Sb3Sc4Se(010) (Cmmm) by r²SCAN (remark: on the Sc2SbSe side of (010), N next to Sc, H to Sb and Sc) -> energy of NH3's fragments side by side in r2SCAN 0.50 eV
ordered Hf0.5Ti0.5C(10-14) (R-3m) by r²SCAN (remark: on (10−14), N next to Hf, H to C) -> energy of NH3's fragments side by side in r2SCAN -0.58 eV
CoGa2Mg(010) (Cmcm) by r²SCAN (remark: on (010), N next to Ga and Mg, H to Co) -> energy of NH3's fragments side by side in r2SCAN -0.98 eV
N5NbTi4(001) (I4/m) by r²SCAN (remark: on (001), N next to Nb, H to N) -> energy of NH3's fragments side by side in r2SCAN -0.11 eV